cubic BAs (F-43m), C on As's site next to Si on B's site, charge 0, C3v symmetry by RPBE at r2SCAN's lattice -> ⟨d(C–B)⟩ (defect C, 3 neighbors, 64-site cell, 1 k-point) 1.709 angstrom, Si–C bond length at the defect (64-site supercell, single k-point) 1.910 angstrom